formula	space group	method	elastic Debye temperature [K]
In2TeSe	P4/mmm	PET-MAD-S 1.6 (machine-learned potential)	190.2
CuAu-ordered GaSb0.5As0.5	P-4m2, #115	DFT-PBE	275.4
LaBiPb2 intermetallic	P4/mmm, #123	DFT (LDA)	143.3
ordered TaAs0.5P0.5	Imm2, #44	DFT-PBE	391.7